Simulation summary

| Crystal | Symmetry | System | Theory | Remark | ¹⁷O quadrupole coupling constant [MHz] | Voronoi atomic spin population ρ [electrons] |
|---|---|---|---|---|---|---|
| monoclinic HfO2 | P21/c | F on O's site next to interstitial N, charge +1, spin 1/2, on the O site with 3 Hf at a mean 2.08 Å, about C1 symmetry, nucleus: O with 1 N at 1.39 Å and 3 Hf at 2.16 to 2.31 Å, 1.39 Å from the atom with the most spin | r2SCAN on HSE06 geometries | this charge is never the stable one | -9.81 | 0.175 |